Computed values

We ran rev-vdW-DF2 on NH-precovered Rh(111) (7.9 NH per nm²) with adsorbed NH2 (1.01 nm² cell) (remark: the layer rearranges into a higher form than its reference, and a lower one may exist) and found that its q_Bader(ads) is -0.28 e, its ΔΦ_ads is -0.19 eV and its upper end of the adsorbate's harmonic vibrational spectrum is 3427 cm^-1.